Computed values

Compound  Space group  System  Method  Remark  Result
SrCaCu2O4  P4/mmm  -2% biaxial strain in the (110) plane  AM05  -  calculated VBM–CBM gap 0.00 eV
tetragonal Pb2LaTaO6  P4/mmm  -  DFT (PBE)  -  mean atomic volume 16.5 Å^3/atom
orthorhombic TiVO4  Cmmm  -0.8% biaxial strain in the (100) plane  DFT (PBEsol)  -  total magnetic moment per atom 0.17 Bohr magnetons per atom
PbSi2N4  I-42d  -  DFT (PBE)  -  mean atomic volume 12.1 Å^3/atom
rhombohedral Hf3TaN4  R-3m  -  vdW-DF-cx  -  calculated VBM–CBM gap 0.00 eV
tetragonal PbSi9  I-4m2  -  DFT (PBEsol)  -  mean atomic volume 21.6 Å^3/atom
trigonal GaAl2As3  P3m1  -  DFT (PBEsol)  doubtful  ⟨ε_∞⟩ 10.82
HfSe2  -  ultrathin sheet  DFT (PBEsol)  -  ionization potential 5.46 eV